Computed values

trigonal TiSiC$_2$ (P3m1, trigonal), pressurized to 9 GPa
functional: r2SCAN
volume per atom: 11.1 Å3/atom

orthorhombic Mg$_3$HgS$_4$ (Cmmm, orthorhombic), +1.8% shear deformation between [100] and [010]
functional: SevenNet-l3i5 (machine-learned potential)
remark: without LO-TO splitting
highest phonon wavenumber at q = 0 (without LO–TO splitting): 273 cm^-1